{"compound": "amorphous indium gallium zinc oxide with an atomic ratio of In:Ga:Zn = 3:2:1", "system": "O atom (bonded to 2 In and 1 Zn at 1.88 to 2.07 Å), defect-free, quenched sample 4", "method": "LAK on r2SCAN geometries", "remark": "such values missed their lab check; a learned potential made the glass", "nuclear quadrupole coupling constant C_Q of ¹⁷O [MHz]": 5.58}
{"compound": "amorphous indium gallium zinc oxide with an atomic ratio of In:Ga:Zn = 2:3:1", "system": "O atom (bonded to 2 In and 2 Ga; to 2 In and 1 Ga without the defect; 2.81 Å from the defect) at an O vacancy with one H 2.5 Å away (charge -1; as H on metal; the missing O was bonded to 2 Ga and 1 Zn; the metals nearest to the vacant site are Ga at 1.4 Å, Zn at 1.6 Å, Ga at 2.9 Å, Ga at 3.4 Å and Zn at 3.4 Å)", "method": "HSE06 on r2SCAN geometries", "remark": "such values missed their lab check; a learned potential made the glass; metals trap two of the electrons, and in HSE06 such forms are almost never as stable as charge +1", "nuclear quadrupole coupling constant C_Q of ¹⁷O [MHz]": -2.44}
{"compound": "amorphous In-Zn oxide (In:Zn = 2:1)", "system": "O atom (bonded to 3 In and 1 Zn; 3.33 Å from the defect) at an O vacancy with one H 3.8 Å away (charge -1; as H on metal; the missing O was bonded to 3 In and 1 Zn; the metals nearest to the vacant site are Zn at 1.8 Å, In at 1.8 Å, In at 2.2 Å, Zn at 2.9 Å and In at 3.2 Å)", "method": "r2SCAN", "remark": "such values missed their lab check; a learned potential made the glass; it may ionize in a larger cell; metals trap two of the electrons, and in HSE06 such forms are almost never as stable as charge +1", "nuclear quadrupole coupling constant C_Q of ¹⁷O [MHz]": 2.45, "ηQ": 0.86}
{"compound": "amorphous oxide of In and Ga in the atomic ratio 1:1", "system": "O atom (bonded to 1 In and 2 Ga; 3.07 Å from the defect) (the lower in coupling of 2 such) at interstitial H (charge -1; as H on metal; nearest metals Ga at 1.5 Å, In at 2.3 Å, Ga at 3.2 Å, In at 3.3 Å and Ga at 3.3 Å)", "method": "HSE06 on r2SCAN geometries", "remark": "such values missed their lab check; a learned potential made the glass; usually not the lowest form at this charge", "nuclear quadrupole coupling constant C_Q of ¹⁷O [MHz]": 4.94}